First-principles data

silicon monotelluride (SiTe) [R$\bar{3}$m, No. 166], freestanding sheet, number of layers: 1 by r2SCAN-L => work function 3.77 eV
Sc5NiAg4, (110) film, about 9 Å thick (on the ordered crystal's own axes), with Cu for the outermost Ag by BEEF-vdW => work function 3.49 eV
Zr2Sn [I4/mcm], (101) surface, 10.9 Å film by optB88-vdW => work function 3.42 eV
MgZr2 [C2/m], (10-11) surface, 5.5 Å film by r2SCAN => work function 3.52 eV
RuPtNi2 [P4/mmm], (110) surface, 9.3 Å film by LDA => work function 5.43 eV
Mg$_2$Sc$_2$Co [I4/mmm, No. 139], (101)-oriented surface, film thickness 12.3 Å by r2SCAN => work function 3.10 eV
Mn$_2$CoSn [F$\bar{4}$3m, No. 216], (110)-oriented surface, film thickness 4.2 Å by optPBE-vdW => work function 4.40 eV
BaTiH$_4$ [R$\bar{3}$m, No. 166], (11$\bar{2}$0)-oriented surface, film thickness 8.6 Å by BLYP => work function 0.30 eV
TaRh2Al, (110) film, about 10 Å thick, with Ga for the outermost Al by N12 => work function 4.26 eV
BaPdInGa [R3m], (11-20) surface, 6.7 Å film by r2SCAN => work function 3.02 eV
TiRuAgAl [I$\bar{4}$m2, No. 119], (100)-oriented surface, film thickness 3.7 Å by PBEsol => work function 3.85 eV
PtSSe, $\mathrm{Br_{Se}}$ in a sheet, 1 in every 12 substituted by mBEEF (remark: doubtful) => work function 5.21 eV